First-principles data

According to RPBE on rescaled r2SCAN geometries, a free-standing [110] NW (diameter 0.94 nm) of titanium trialuminide (I4/mmm, tetragonal) (tI8 D0₂₂ lattice, 24 atoms per period along the axis, as Al18Ti6) (remark: this method missed its lab check on elements' work functions) has a work function of 3.96 eV. At the r2SCAN+rVV10 level, a gain peak (mostly the As-H stretch of AsH2 bonded to Ge) in the infrared difference spectrum (after less before, reacting groups only, field normal to the surface, 20 cm-1 line width) of the step AsH3(g) → AsH2* + H* (at the two atoms of one dimer (bare Ge and bare Ge)) on clean Si(001)-2×1, with its top two layers of Ge (2.4 nm² cell) (remark: the product may have lower forms) shows a harmonic wavenumber of 2146 cm-1. At the r2SCAN+rVV10 level, pyridine adsorbed on bare anatase TiO2(001) (molecularly adsorbed at 0.78 per nm²) (remark: the real surface's reconstruction is left out; the surface is metastable, as it has a lower form; a bond of the surface opens) shows an adsorption energy (negative if bound) of -1.55 eV. At the r2SCAN level, a Zn atom (bonded to 4 O; 3.74 Å from the defect) at an O vacancy with one H 2.4 Å away (charge -1; as H on metal; the missing O was bonded to 1 Ga and 3 Zn; the metals nearest to the vacant site are Zn at 1.6 Å, Ga at 1.8 Å, Zn at 2.0 Å, Zn at 2.5 Å and Zn at 3.5 Å) in a-Ga-Zn-O (cation ratio Ga:Zn = 1:2) (remark: such values missed their lab check; a learned potential made the glass; metals trap two of the electrons, and in HSE06 such forms are almost never as stable as charge +1) shows a quadrupole coupling C_Q of ⁶⁷Zn of 24.4 MHz and a field-gradient asymmetry η of 0.57.